compound & space group & theory & result \\
\hline
Ca$_{8}$In$_{2}$Zn & Immm & DFT-r2SCAN & bulk resistivity times mean free path along the axis where the product is largest 71.9 ×10⁻¹⁶ Ω m² \\
B$_{2}$Co$_{8}$LaY & P6/mmm & DFT-r2SCAN & bulk resistivity times mean free path along the axis where the product is largest 22.0 ×10⁻¹⁶ Ω m²; transport spin polarization 33 % \\
NSc$_{2}$ & R$\bar{3}$m & DFT-r2SCAN & bulk resistivity times mean free path along the axis where the product is largest 149 ×10⁻¹⁶ Ω m² \\
CaLa2C & P-3m1 & DFT-r2SCAN & bulk resistivity times mean free path along the axis where the product is largest 33.4 ×10⁻¹⁶ Ω m² \\